{"formula": "monoclinic ordered In0.125Al0.875N", "sg": "Cm", "case": "(021) surface plane", "xc": "DFT-r2SCAN", "surface energy [J/m2]": 2.16}